According to DFT (PBEsol), Si randomly substituted for Rh in rhodium silicide (RhSi) (space group P213, #198) (12% of Rh sites, equivalent to 6.2 per 100 total lattice sites) (remark: the lattice partly rebuilt itself on relaxing; a cell changed shape, which a film might not allow; not fully relaxed) has a d_min(Rh–Rh) of 2.72 angstrom, a d_min(Rh–Si) of 2.27 angstrom and a d_min(Si–Si) of 2.28 angstrom.